Computed values

ferroelectric Pca2_1 HfO2(111) film sandwiched between Ru(0001) electrodes under short-circuit conditions, 6 cation planes thick, hcp Ru strained to fit the film, abrupt single-domain model, polarization counted from cubic fluorite, polarized from bottom to top, with one O vacancy just under cation plane 3 from the bottom (by its place in the cubic fluorite), on a site that is threefold in the bulk, one per 45 Å², neutral cell | PBEsol on r2SCAN+rVV10 geometries (remark: not checked against measurements) | vacancy formation energy (relative to O2 at 0 K, uncorrected) 6.27 eV